Computed values

[DFT-LDA] ScGe2SbTe5 (P3m1, trigonal), neutral Sb monovacancy (V_Sb), pure-element reservoirs, 36-atom supercell (remark: doubtful: it includes the strain energy of another functional's geometry): E_f = 1.5 eV
[r2SCAN meta-GGA] delta-SnAu (10-10) (P6_3/mmc, hexagonal), t_film = 15.0 Å: surface energy per unit area = 0.6 J/m2
[DFT (PBEsol)] Zr7HfC5N3 (Cm, monoclinic): volume per atom = 12 Å³/atom
[DFT (PBEsol)] tetragonal ZrO2, P-on-O substitution (P_O), with 6.25% phosphorus: total spin magnetic moment of the cell = 1 μB, largest local spin magnetic moment μ_spin = 0.290 μB
[r²SCAN+D3(BJ)] Sn2CdCaO6 (R3, rhombohedral) (remark: doubtful: it includes the strain energy of another functional's geometry): ΔEf = -2.1 eV atom⁻¹
[r²SCAN+rVV10] SnMgGe4O6 (Pmm2, orthorhombic): volumetric mass density = 4.929 g/cm³, average nearest-neighbor distance ⟨dNN⟩ = 1.964 Å, lattice parameter a = 3.954 Å, length of lattice vector b = 9.833 Å, c-axis length = 4.588 Å, mean bond length at the Sn site for 4-fold coordination = 2.237 Å
[revPBE+D3(BJ)] AlGa5P6 (Cm), (010) surface, 17.5 Å film: EA = 4.1 eV
[SevenNet-l3i5 (machine-learned potential)] Zn3InAlO6 (R3m), neutral O vacancy (site 6 of 6), 33-atom cell, from the pure elements: E_f = 4.3 eV